SiH2I2 adsorbed on Si-terminated RhSi(011) (MnP type, axes b < a < c) carrying 12.6 preadsorbed Si per nm² (cell cross-section 1.58 nm^2) was studied in r²SCAN+rVV10//rev-vdW-DF2 (remark: the same calculation in rev-vdW-DF2 missed its lab check on clean surfaces; an adsorbed state may be short-lived; it may split as it lands; the search may have missed a lower arrangement of the layer; it binds differently on the clean surface), where its ΔΔE_ads vs. clean surface (positive = weaker binding) equals 0.17 eV.